Within scalar-relativistic r2SCAN, an isolated system of one neutral iron atom and one neutral tellurium atom (lowest electronic state found, spin-unrestricted) is found to have a ⟨S²⟩ value at R = 0.3 Å of 0.00, a ⟨S²⟩ value at R = 0.35 Å of 6.08, a ⟨S²⟩ value at R = 0.4 Å of 0.00, a ⟨S²⟩ value at R = 0.45 Å of 2.01, a ⟨S²⟩ value at R = 0.5 Å of 2.01 and a ⟨S²⟩ value at R = 0.6 Å of 2.01. Within r2SCAN + SOC, LaNiSn (No. 62) (r2SCAN structure, axes b < c < a) is found to have a ballistic-limit conductance per cross-sectional area, current crossing the (111) plane of 0.324 ×10¹⁵ S/m². polar orthorhombic (Pca21) ZrO2 with Si on 12.5% of the cation sites, with the dopants filling adjacent cation planes in turn, normal to the polar phase's a axis (stress-free, Zr28Si4O64 cell, single domain, axis 1 the long one and 3 along the polarization as counted from fluorite) was studied in r2SCAN+rVV10 (remark: not checked against measurements), where its piezoelectric strain constant d31 equals 1.3 pm/V, its piezoelectric strain constant d32 equals -3.9 pm/V, its piezoelectric strain constant d15 equals -0.1 pm/V and its piezoelectric strain constant d24 equals 12.5 pm/V. Within RPBE//rev-vdW-DF2, adsorbed Mo(CO)₆ on silicon-terminated MoSi₂(101̄1) (hexagonal polymorph) (remark: the same calculation in rev-vdW-DF2 missed its lab check) is found to have an adsorption energy E_ads (negative = bound) of 0.21 eV and a formation energy (reference phases: Mo(s), CH₄(g), H₂O(g), H₂(g)) of 11.98 eV. Within transition-state theory on r2SCAN+rVV10, one triplet O2 molecule in hydrogenated amorphous silicon nitride (a-SiN:H, 20 at.% H, Si₄₄N₆₂H₂₆ supercell) (at one cell's bottleneck, in a ring of 7 Si and 7 N atoms, centred 1.27 Å from the nearest atom of the undisturbed glass, closest contact O to H 1.76 Å) (remark: not checked against measurements; the glass is a bond-switching model; the search can miss sites where the gas takes an electron or reacts; for the intact gas, which may also react with the glass; the gas is partly an ion, which semilocal DFT favours; some of the gas's spin passes to the glass; uncertain by an order of magnitude or more; a real film may be far more permeable) is found to have a log10 of that cell's dilute-gas permeability in mol/(m s Pa) at 25 °C of -82.9, a log10 of that cell's dilute-gas permeability in mol/(m s Pa) at 200 °C of -58.2 and a log10 of that cell's dilute-gas permeability in mol/(m s Pa) at 400 °C of -45.7. Within HISS, an O vacancy near the interface of monoclinic-phase HfO₂(001) on an amorphous SiO₂ layer (0.7 Å into the monoclinic HfO2 from interface 1) (remark: one site in one model; the same calculation in HSE06 missed its lab check) is found to have an ε(+2/+1) − E_VBM (monoclinic HfO₂) of 4.47 eV and an ε(+1/0) − E_VBM (monoclinic HfO₂) of 5.15 eV. B on Si's site next to N on O's site in α-quartz SiO2 (P3221) (charge +1, C1 symmetry, local vibrational mode: the 3rd highest of 3, shared by the defect's N and B, in a phonon gap) was studied in HSE06 at r2SCAN's lattice (remark: its lab check passed, but had no case like this), where its harmonic vibrational wavenumber equals 1014 cm^-1. gaseous OH (name: hydroxyl radical) was studied in ωB97M-V//ωB97X-D3(BJ), where its O 2p character of the excess-electron orbital in the relaxed anion equals 97 % and its rms radius of the added electron's orbital at the anion equilibrium geometry equals 1.0 Å. The 12 O atoms (those within 4 Å of the defect) at an O vacancy holding one H (charge +1; as H on metal; the missing O was bonded to 3 In and 1 Ga; nearest metals Ga at 1.8 Å, In at 2.3 Å, In at 2.4 Å, In at 2.8 Å and In at 3.7 Å) in amorphous In-Ga oxide (In:Ga = 3:1) was studied in r2SCAN meta-GGA (remark: not checked against measurements; a learned potential made the glass; without the cell's charged background, about 0.2 eV higher per unit of positive charge), where its mean initial-state chemical shift in O 1s binding energy with respect to the same sites in the defect-free host equals 0.07 eV. Within RPBE//rev-vdW-DF2, the reaction Ru(CH3)Cp(CO)2* → Ru(CH2)Cp(CO)2* + H* on Ru(0001) (remark: it probably has a faster way to split) is found to have a reaction barrier measured from the adsorbed reactant of 0.40 eV and a transition-state energy referenced to the vapor-phase reactant of -0.02 eV. Within HSE06-D3(BJ)//r2SCAN+rVV10, the reaction O-H* + Hf(OtBu)4 → O-Hf(OtBu)3* + tBuOH (Hf(OtBu)4 = tetrakis(tert-butoxo)hafnium) at a full inhibitor layer of butylphosphonic acid (bound by BuPO3H2 + OH* → PC4H10O3* + H2O; 3.3 per nm²), less one molecule per cell, on a-HfO₂ with an OH site density of 6.7 sites/nm² (1.19 nm² cell) (remark: not checked against measurements; a surface atom is drawn up, over an unknown barrier; an unconfirmed saddle; crowded by its periodic images; one patch of a glass that a learned potential made) is found to have a surface reaction barrier starting from the adsorbed state of 0.98 eV. Within r2SCAN+rVV10, polar orthorhombic (Pca21) HfO2 with Mg on 3.12% of the cation sites and compensating vacancies on 1.56% of the O sites ((001) film at -2% biaxial strain, one quasi-random Hf31MgO63 cell, uniform polarization reversal through the tetragonal structure) (remark: this method missed its lab check; real films switch at far lower fields) is found to have an intrinsic Ec from the steepest slope of the path (forward) of 16.7 MV/cm and an Ec (intrinsic, max. path slope, backward) of 14.9 MV/cm. A defect pair of an oxygen interstitial and a silicon-for-zirconium substitution (Oᵢ–Si_{Zr}) in m-ZrO₂ (charge -2, on the O site with 3 Zr at 2.05 to 2.16 Å) was studied in r2SCAN meta-GGA, where its q_Bader(O) for one atom 5.5 Å from the defect center equals -1.31 e. C₂H₂ adsorbed on Si(100)-(2×1) with one OH and one H per dimer, all OH on the same side of the row (coverage 0.85 per nm², intact) was studied in r2SCAN+rVV10 (remark: at best metastable, as a reacted form is lower in r2SCAN+rVV10), where its distortion energy of the surface on adsorption equals 0.05 eV, its energy cost of distorting the adsorbate from its free geometry to its adsorbed geometry equals 0.00 eV, its interaction energy (E_int) of the distorted fragments, adsorbate and surface equals -0.40 eV, its dispersion component of the adsorption energy from the nonlocal correlation functional equals -0.11 eV, its ΔE_ZPE on adsorption equals 0.03 eV and its highest-frequency harmonic mode of the adsorbate equals 3473 cm^-1. Within r2SCAN+rVV10, an antipolar o-Hf₀.₅Zr₀.₅O₂ (100) film (Pbca, freestanding, 6 cation layers thick) (indexed on a 10.0 × 5.2 × 5.1 Å cell, Hf and Zr in alternate planes, with 3 H2O taken up on each face per 27 Å² cell) (remark: this method missed its lab check) is found to have a surface energy σ (mean of both faces, relative to the crystal and free H2O at 0 K) of -0.5 J/m^2 and an E_ads per H₂O on the clean slab (negative if exothermic) of -1.510 eV. The etch step (*N)2(*NH)Si(NH2) + HF(g) → (*N)2(*NH)SiF + NH3(g) (HF replacing NH2) on (0001) surface of β-Si₃N₄ with 6.0 NH₂ nm⁻² and 6.0 NH nm⁻² (1.50 nm² cell) was studied in r2SCAN+rVV10, where its product-state length of the new Si-F bond equals 1.61 Å. Within B3LYP-D4/C-PCM, the second transition state in the aqueous cleavage of the Si-O bond of SiF3-OSiH3 (a cluster model of SiO2) by acid hydrolysis with H3O⁺ (3 further explicit waters, etchant at 1 mol/L, associative path; at this point: H transfer) is found to have a r(Si–O_leaving) of 1.633 Å and an absolute value of the imaginary frequency of 499 cm^-1. defect complex V_O + 2 H near the heterointerface of an amorphous Al₂O₃ film on amorphous InGaZnO₄ (1.6 Å into the amorphous InGaZnO4 from interface 2) was studied in HSE06 hybrid DFT (remark: one site in one model; the passivant doesn't stay bonded at the defect; not checked against measurements), where its energy released on binding 2 free H atoms at constant charge 0 equals 3.80 eV. Within GGA-PBEsol, perovskite BaTiO₃ with 1 Sc and 1 Ta both substituting for Ti per 8 formula units (lowest arrangement found, stress-free, space group Cm, pseudocubic axes a ≤ b ≤ c, single domain at 0 K and fixed strain) (remark: the same calculation in r2SCAN+rVV10 missed its lab check; seems to include a switch that may be irreversible; the cell is polar, so this may be a frozen ferroelectric's response) is found to have a dielectric constant along b between fields of ±1 MV/cm of 124, a polarization change ΔP along b under a field of 1 MV/cm applied in the stiffer sense of 5.08 μC/cm2, a charged energy density for a b-axis field of 1 MV/cm with the dielectrically stiffer polarity of 2.39 J/cm³, an induced polarization ΔP at E = 1 MV/cm in the more polarizable sense of b of 16.67 μC/cm2 and an ESD at 1 MV/cm along b (softer bias polarity) of 5.74 J/cm³. An In atom (bonded to 5 O; 3.78 Å from the defect) at an O vacancy holding two H (charge +2; as one H on metal and a hydroxyl; the missing O was bonded to 1 In, 1 Ga and 2 Zn; nearest metals Ga at 1.8 Å, Zn at 2.1 Å, In at 2.3 Å, Zn at 2.5 Å and Zn at 3.3 Å) in a-InGaZnO₄ model prepared by cooling at 270 K/ps was studied in HSE06 on r2SCAN geometries (remark: such values missed their lab check, which had only other elements; a learned potential made the glass), where its ¹¹⁵In NQCC (C_Q) equals -207 MHz. Within r2SCAN+rVV10, the reaction Br(g) → Br(surface) on initially clean Al(110) after adsorption of 2.2 Br atoms per nm² (0.90 nm² cell) (remark: this method missed its lab check) is found to have a mean differential reaction energy over the range from zero to this coverage of -3.36 eV. theta-phase CuAl₂, (112)[11̄0] symmetric tilt GB, Mg on Al site (substituting for Al 2.0 Å from the boundary plane, one solute atom per 0.83 nm²) was studied in r2SCAN meta-GGA (remark: not checked against measurements), where its E_seg relative to a substitutional site in bulk CuAl₂ (negative if bound) equals -0.20 eV. Within optB88-vdW//rev-vdW-DF2, MoO2Br2 adsorbed on Mo(110) precovered with 10.7 NH per nm² (1.12 nm² cell) (remark: the same calculation in rev-vdW-DF2 missed its lab check on clean surfaces; the layer rearranges into a higher form than its reference, and a lower one may exist) is found to have an adsorption energy E_ads (negative = bound) of -2.88 eV. Within HSE06 on r2SCAN+rVV10 geometries, cubic zinc-blende GaN with 12.5% of the cations substituted by Zn and 12.5% by Hf (stress-free, one quasi-random Ga36Zn6Hf6N48 cell) (remark: not checked against measurements) is found to have a valence-band-edge shift from the wurtzite phase, referenced to the anions of -0.24 eV and a ΔEc relative to wurtzite (anion-aligned) of -0.12 eV. an extra Na atom in amorphous SiO2 of ordinary density, built by bond switching (charge +1, Fermi level at mid-gap, mean over cells' lowest sites) was studied in DD-PBE0 on r2SCAN geometries (remark: not checked against measurements; the glass is a bond-switching model), where its insertion energy relative to an isolated Na atom equals -3.40 eV. the aqueous cleavage of the Si-H bond of Si(OH)F2-H by HF (3 further explicit waters, etchant at 1 mol/L, an alternative to the lowest path found, associative path) was studied in ωB97M-V/SMD//B3LYP-D4 (remark: this method missed its lab check), where its Gibbs free energy barrier at 25 °C (largest rise from the reactants or any preceding minimum) equals 70.0 kJ/mol. Within BEEF-vdW on rescaled rev-vdW-DF2 geometries, one aluminum atom incorporated at the tantalum lattice site 4.0 Å below the Al₃Ta (110) surface terminated by aluminum (remark: the same calculation in rev-vdW-DF2 missed its lab check on pure metals) is found to have a reaction energy ΔE for host + Al(s) → Al-substituted host + Ta(s) of 1.98 eV. Within ωB97M-V//ωB97X-D3(BJ), gaseous Hf(CH2tBu)Cl3 (name: trichloro(neopentyl)hafnium) is found to have a C 2p AO contribution to the ionized MO (vertical ionization) of 69 %, a Hf 5d AO contribution to the ionized MO (vertical ionization) of 13 %, a H 1s AO contribution to the ionized MO (vertical ionization) of 6 % and an RMS radius of the vertically ionized orbital of 1.8 Å. Al(N(CH3)2)(C2H5) adsorbed on Al-terminated Al3Ti(110) was studied in rev-vdW-DF2 (remark: this method missed its lab check), where its formation energy (reference phases: Al(s), CH₄(g), NH₃(g), H₂(g)) equals 1.24 eV. ZrO₂ in the polar orthorhombic Pca2_1 structure with La replacing 6.25% and Ti replacing 3.12% of the cations, charge-balanced by vacancies on 1.56% of the O sites (stress-free, one quasi-random Zr29La2TiO63 cell) was studied in r2SCAN+rVV10, where its volumetric mass density equals 6.001 g/cm3 and its effective polar-mode frequency equals 286 cm^-1. the gas-phase oxidative addition of SiH₂Cl₂ to Ir(CH₂CHCH₂)(CO)₂ to form IrH(CH₂CHCH₂)(SiHCl₂)(CO)₂ was studied in transition-state theory with Eckart tunneling on ωB97M-V//ωB97X-D3(BJ) (remark: this method missed its lab check on rates; overstated, as the saddle lies below the reactants; may be far slower at low pressure), where its base-10 logarithm of the high-pressure-limit probability of reaction per collision at 100 °C equals -5.3, its base-10 logarithm of the high-pressure-limit probability of reaction per collision at 200 °C equals -5.4, its base-10 logarithm of the high-pressure-limit probability of reaction per collision at 300 °C equals -5.5 and its base-10 logarithm of the high-pressure-limit probability of reaction per collision at 400 °C equals -5.6. gaseous GeH(NH2)2 (name: diamidohydridogermanium) was studied in r2SCAN-D4//ωB97X-D3(BJ) (remark: not checked against measurements), where its first vertical ionization energy equals 7.33 eV, its IP_ad equals 6.39 eV, its vertical electron affinity equals 0.42 eV, its EA_ad equals 1.29 eV and its vertical detachment energy of the anion equals 2.22 eV.